DFT results

| Crystal | Symmetry | System | Functional | Remark | Result |
|---|---|---|---|---|---|
| IrSi | Pnma | W migration by the vacancy mechanism, on Ir's site, paired with a vacancy of Ir, axes b < a < c | r2SCAN meta-GGA | - | Bader charge of W (in the lowest state) 0.71 e; magnetic moment of W (in the lowest state) 0.33 μB; relaxation volume (in the lowest state) -2.1 Å³; shortest W-Si distance (in the lowest state) 2.48 Å; shortest W-Ir distance (in the lowest state) 2.69 Å |
| monoclinic HfO2(010) sandwiched between W(110) electrodes with 5.6 additional O atoms/nm² | - | W atom (bonded to 1 O at 2.04 Å and 10 W at 2.71 to 3.18 Å; bonded to the added O; 4.4 Å into the electrode from the electrode's other outer plane) at interstitial O (3.5 Å into the electrode from the electrode's outer plane) in a stack | r2SCAN meta-GGA | one small model of the interface | Bader charge of W (ground state) 0.28 e |